{"formula": "tetragonal GaAgZr", "sg": "I4mm, no. 107", "xc": "HISS", "average volume per atom [Å3/atom]": 18}
{"formula": "tetragonal ScLuAs₂O₈", "sg": "I4̄m2, no. 119", "xc": "DFT-HSE06", "calculated smallest valence-to-conduction band gap at the same k-point [eV]": 6.022}
{"formula": "monoclinic Zr₃S₃SeTe₂", "sg": "Cm, no. 8", "case": "+1.5% biaxial strain in the (001) plane", "xc": "r2SCAN+D3(BJ)", "E_strain [meV/atom]": 5.405, "mean in-plane stress (negative in compression) [GPa]": 2.149}
{"formula": "orthorhombic Ta₂ZrHfSi₂", "sg": "Fmm2, no. 42", "xc": "DFT-PBEsol", "remark": "without LO-TO splitting", "maximum zone-center phonon frequency (no LO-TO splitting) [cm⁻¹]": 401}
{"formula": "SrAgO2", "sg": "C2/m", "case": "+2.4% uniaxial strain along [001]", "xc": "DFT-r2SCAN", "remark": "doubtful", "mean electronic dielectric constant ε∞": 9.069, "direction-averaged n(0)": 3.011}
{"formula": "monoclinic manganese(II) pyroarsenate", "sg": "C2/m, no. 12", "xc": "DFT-r2SCAN", "remark": "not the ground state", "heat of formation [eV/atom]": -1.6}
{"formula": "Zr2CoNi", "sg": "P21/m", "xc": "DFT-r2SCAN", "unit-cell parameter a [Å]": 5.226, "length of lattice vector b [Å]": 4.033, "lattice parameter c [Å]": 6.489, "crystal density [g cm⁻³]": 7.665, "avg. NN distance rNN [Å]": 2.626, "conventional-cell β [°]": 108.1}
{"formula": "tetragonal barium peroxide", "case": "+1.2% shear strain between [001] and [110]", "xc": "GLLB-SC", "calculated smallest valence-to-conduction band gap at the same k-point [eV]": 5.435}